Simulation summary

* alpha-bismuth, uniaxial strain ε = -1.5% along [1-100]: DFT-LDA density of states within about 0.2 eV of the Fermi level 0.102 states/eV per atom, energy relative to the unstrained cell 1.349 meV/atom, uniaxial stress, positive in tension -0.842 GPa
* orthorhombic cobalt monoboride [No. 62], -0.8% equibiaxial strain in (001): MACE-MPA-0 (machine-learned potential) lowest optical phonon at the zone centre (negative if imaginary) 185.5 cm⁻¹